First-principles data

Within r²SCAN, Al-site Li (Li_Al) in ordered Ga0.125Al0.875N (Cm) (alloy with ordered site occupancy, 2a crystallographic site with 4 adjacent nitrogen atoms, 1.90 Å away on average) (remark: this charge state isn't settled) is found to have a minimum Li–N interatomic distance in charge state +4 of 1.89 angstrom and a magnitude of the Li displacement from its lattice site for defect charge +4 of 1.73 angstrom.